Simulation summary

Q: What does HSE06 ΔSCF give for an O atom (bonded to 1 H at 1.00 Å and 3 Hf at 2.15 to 2.29 Å; bonded to the added H; 3.5 Å into the amorphous HfO2 from the interface) at an O vacancy with added H (charge +3; 2.7 Å into the amorphous HfO2 from the interface) in a stack of bilayer of a-HfO$_2$ on top of a-InGaZnO$_4$ (remark: atoms' shifts narrowly missed their lab check; one small model of the interface; includes a wider rearrangement of the stack; atoms move off their sites; the passivant doesn't stay bonded at the defect)?
A: The E$_B$(O 1s, with defect) − E$_B$(O 1s, same atom without defect) is 1.51 eV.

Q: What does HSE06 ΔSCF on r2SCAN geometries give for an O atom (neighbours Zn at 1.88 Å (which has 4 O), Zn at 1.91 Å (4 O), Zn at 1.93 Å (4 O); 2.98 Å from the defect) at an O vacancy (charge 0; the missing O was bonded to 2 In, 1 Ga and 1 Zn; nearest metals In at 2.3 Å, In at 2.4 Å, Zn at 2.5 Å, Ga at 3.0 Å and Zn at 3.2 Å) in a-InGaZnO (In:Ga:Zn = 2:1:3) (remark: not checked against measurements; a learned potential made the glass)?
A: The O 1s core-level binding energy shift relative to the O average in the defect-free film is -0.75 eV.

Task: estimate the r2SCAN ΔSCF result for an O atom (of a hydroxyl; neighbours Zn at 1.90 Å (which has 4 O), Zn at 2.03 Å (4 O), In at 2.35 Å (5 O); H at 1.002 Å; 1.0 Å from the defect) at interstitial H (charge +1; as a hydroxyl; nearest metals Zn at 2.5 Å, Zn at 2.5 Å, In at 2.7 Å, In at 3.0 Å and In at 3.0 Å) in amorphous In-Zn oxide (In:Zn = 1:1) (remark: a learned potential made the glass; without the cell's charged background, about 0.2 eV higher per unit of positive charge).
Answer: O 1s core-level binding energy shift relative to the O average in the defect-free film 1.81 eV

Q: What does r2SCAN ΔSCF give for an O atom (neighbours Ga at 1.86 Å (which has 4 O), In at 2.09 Å (5 O), Ga at 2.12 Å (5 O), In at 2.26 Å (6 O)) in amorphous In-Ga mixed oxide with a molar In-to-Ga ratio of 1:2 (defect-free, quenched sample 4) (remark: not checked against measurements; a learned potential made the glass)?
A: The O 1s core-level binding energy shift relative to the O average in the defect-free film is -0.16 eV.